First-principles data

Sn2As2S5 (P-3m1) by r2SCAN -> E_form -0.16 eV per atom